DFT results

crystal; symmetry; case; functional; remark; result
NiSi; Pnma; S trapped at a vacancy of Ni, S next to 4 Si and 1 Ni, including the vacancy's formation, S taken from S2 gas, removed Ni referred to the pure element; PBEsol on rescaled r2SCAN geometries; not checked against measurements; "solution energy (without zero-point energy) 2.55 eV; solution energy (with zero-point energy from r2SCAN) 2.58 eV"
Ti2AlC; No. 194; Mo_Al defect; r2SCAN; not checked against measurements; solution energy (against bulk Mo and bulk Al) 2.11 eV
an extra Ru atom in borosilicate glass with four B to 15 Si; -; charge +3, Fermi level at mid-gap, mean over cells' lowest sites; DD-PBE0 on r2SCAN geometries; "not checked against measurements; the glass is a bond-switching model"; solution energy (against a free Ru atom) 3.91 eV
gallium interstitial in amorphous Si3N4; -; charge q = +1, E_F − E_VBM = E_g/2, mean of the per-cell minimum-energy sites; r2SCAN+rVV10 on r2SCAN geometries; "not checked against measurements; a learned potential made the glass; the guest binds to a flaw of the glass in some cells; the glass settled further in some cells"; "solution energy (against bulk Ga) 0.89 eV; solution energy (against a free Ga atom) -2.14 eV"
TaN; P-6m2; Ru on N's site, rich limits set by the pure elements or spontaneous vacancies, ignoring other compounds; PBEsol on r2SCAN geometries; "not checked against measurements; may not be converged with the cell's size"; "solution energy (Ta-rich, Ru from bulk Ru) 8.42 eV; solution energy (N-rich, Ru from bulk Ru) 11.08 eV"
an extra P atom in amorphous Ta36Si14N50; -; relaxed from the largest voids, mean over sites; RPBE on r2SCAN geometries; "not checked against measurements; a learned potential made the glass; the glass settled further at some sites"; solution energy (against bulk P) 0.52 eV
ruthenium interstitial in amorphous Si4O5N2; -; charge state 0, averaged over the lowest-energy site in each cell; r2SCAN+rVV10 on r2SCAN geometries; "not checked against measurements; a learned potential made the glass"; "solution energy (against bulk Ru) 2.92 eV; solution energy (against a free Ru atom) -3.75 eV"
Al3Sc; Pm-3m; I trapped at a vacancy of Sc, I next to 3 Sc and 9 Al, one Al atom moved from its own site to a site of Sc, including the vacancy's formation, I taken from I2 gas, removed Sc referred to the pure element; r2SCAN+rVV10 on rescaled r2SCAN geometries; not checked against measurements; "solution energy (without zero-point energy) 5.37 eV; solution energy (with zero-point energy from r2SCAN) 5.38 eV"